Calculated properties

amorphous SiO2 film surface with an areal OH density of 4.1/nm², bis(cyclopentadienyl)dimethylhafnium adsorbed on a full inhibitor layer of acetic acid (bound by AcOH + OH* → C2H3O2* + H2O; 3.4 per nm²), less one molecule per cell,, 1.45 nm² cell | transition-state theory on HSE06-D3(BJ)//r²SCAN+rVV10 (remark: not checked against measurements; one patch of a glass that a learned potential made; the slab has a lower form; with estimated vibrations) | Arrhenius activation energy of molecular desorption (250 °C): 0.74 eV | log10 of the rate constant of molecular desorption in s⁻¹ (150 °C): 9.0 | log10 of the rate constant of molecular desorption in s⁻¹ (250 °C): 10.7 | log10 of the rate constant of molecular desorption in s⁻¹ (350 °C): 11.8
bare W(110), H2 adsorbed on a full inhibitor layer of 3-hexyne (bound by hexyne → C6H9* + ½ H2; 3.4 per nm²), 1.48 nm² cell | transition-state theory on rev-vdW-DF2//r²SCAN+rVV10 (remark: r2SCAN+rVV10 missed its lab check on layers' densities and losses) | Arrhenius activation energy of molecular desorption (250 °C): 0.24 eV | log10 of the rate constant of molecular desorption in s⁻¹ (150 °C): 12.1 | log10 of the rate constant of molecular desorption in s⁻¹ (250 °C): 12.6 | log10 of the rate constant of molecular desorption in s⁻¹ (350 °C): 13.0
clean ruthenium (0001) surface, bis(ethylcyclopentadienyl)ruthenium adsorbed on a full inhibitor layer of hexafluoroacetylacetone (enol) (bound by Hhfac → C5HO2F6* + ½ H2; 2.5 per nm²), less one molecule per cell,, 1.57 nm² cell | transition-state theory on optB88-vdW//r²SCAN+rVV10 (remark: not checked against measurements; with estimated vibrations) | Arrhenius activation energy of molecular desorption (250 °C): 1.56 eV | log10 of the rate constant of molecular desorption in s⁻¹ (150 °C): -0.2 | log10 of the rate constant of molecular desorption in s⁻¹ (250 °C): 3.4 | log10 of the rate constant of molecular desorption in s⁻¹ (350 °C): 5.8
amorphous Al2O3 film surface with an areal OH density of 7.2/nm², MoF6 adsorbed on a full inhibitor layer of acetic acid (bound by AcOH + OH* → C2H3O2* + H2O; 5.4 per nm²), less one molecule per cell,, 1.11 nm² cell | transition-state theory on r²SCAN+rVV10 (remark: not checked against measurements; one patch of a glass that a learned potential made; the reference layer relaxed to a lower form; the slab has a lower form; with estimated vibrations) | Arrhenius activation energy of molecular desorption (400 °C): 0.42 eV | log10 of the prefactor of molecular desorption in s⁻¹ (400 °C): 15.3 | log10 of the rate constant of molecular desorption in s⁻¹ (250 °C): 11.2 | log10 of the rate constant of molecular desorption in s⁻¹ (400 °C): 12.2 | log10 of the rate constant of molecular desorption in s⁻¹ (550 °C): 12.7